Formula & System & Method & Remark & ΔE$_{elec}$(triplet − quintet) [eV] \\
\hline
gaseous WH3⁻ & quintet, anion of: tungsten trihydride & PBE0-D3(BJ)//ωB97X-D3(BJ) & - & 0.62 \\
gaseous Fe(allyl)⁻ & quintet, anion of: (allyl)iron & PBE0-D3(BJ)//ωB97X-D3(BJ) & the triplet is spin-contaminated, so the true gap may differ much & 0.41 \\
gaseous MnMe(CO)2 & name: dicarbonyl(methyl)manganese & B2GP-PLYP-D3(BJ)//ωB97X-D3(BJ) & the triplet is spin-contaminated, so the true gap may differ much; spin-contaminated & 0.52 \\
gaseous WH2Cl⁻ & quintet, anion of: chlorodihydridotungsten & B2GP-PLYP-D3(BJ)//ωB97X-D3(BJ) & - & 0.51 \\
gaseous RuMeF2⁺ & quintet, cation of: difluoro(methyl)ruthenium & r2SCAN-D4//ωB97X-D3(BJ) & a ground state's spin is unsure & 0.28 \\
gaseous V(SH)2⁻ & quintet, anion of: bis(sulfanyl)vanadium & B2GP-PLYP-D3(BJ)//ωB97X-D3(BJ) & the triplet is spin-contaminated, so the true gap may differ much & 0.57 \\
gaseous Nb(NH2) & name: amidoniobium & ωB97M-V//ωB97X-D3(BJ) & the triplet is spin-contaminated, so the true gap may differ much & 0.44 \\
gaseous RuF2Cl⁻ & quintet, anion of: chlorodifluororuthenium & r2SCAN-D4//ωB97X-D3(BJ) & - & 0.21 \\
gaseous W(CO)(N2) & name: carbonyl(dinitrogen)tungsten & r2SCAN-D4//ωB97X-D3(BJ) & a ground state's spin is unsure & 0.06 \\